First-principles data

1. GaN, As–Fe complex (As_N–Fe_Ga), charge -1, spin 2, about C1 symmetry, nucleus: Ga with 4 N at 1.94 to 1.95 Å, 4.64 Å from the atom with the most spin: hybrid DFT (HSE06) (remark: the isotropic part lacks core polarization) ⁶⁹Ga principal hyperfine coupling constant (smallest in magnitude) 14.4 MHz, intermediate-magnitude principal value of the ⁶⁹Ga hyperfine tensor 14.4 MHz, largest-magnitude principal value of the ⁶⁹Ga hyperfine tensor 17.4 MHz
2. β-Ga2O3 (space group C2/m), Be on Ga's site, charge +1, spin 1, on the Ga site with 4 O at a mean 1.84 Å, about C1 symmetry, nucleus: Ga with 6 O at 1.92 to 2.15 Å, 2.15 Å from the atom with the most spin, mean of 2 alike: hybrid DFT (HSE06) (remark: a lower, rearranged state exists; the isotropic part lacks core polarization) ⁶⁹Ga principal hyperfine coupling constant (smallest in magnitude) -18.7 MHz, intermediate-magnitude principal value of the ⁶⁹Ga hyperfine tensor -19.0 MHz, largest-magnitude principal value of the ⁶⁹Ga hyperfine tensor -19.5 MHz